Crystal & Symmetry & Case & Method & Remark & Seebeck coefficient S at T = 900 K and doping concentration 1e+18 cm⁻³ [μV/K] & Seebeck coefficient S at T = 900 K and doping concentration 1e+19 cm⁻³ [μV/K] & Seebeck coefficient S at T = 900 K and doping concentration 1e+20 cm⁻³ [μV/K] & Seebeck coefficient S at T = 900 K and doping concentration 1e+21 cm⁻³ [μV/K] \\
\hline
C8N8Ni2W & I4/mcm & negative charge carriers (e⁻) & r2SCAN+SOC & The undoped crystal's own electrons and holes change the coefficient by 10 μV/K or more up to 10¹⁸ per cm³ at 900 K, and the second set's often at heavier doping and lower temperature too. Those values hang on the gap, and on giving electrons and holes the same relaxation time. r2SCAN usually makes a gap too narrow & -454 & -529 & -335 & -140 \\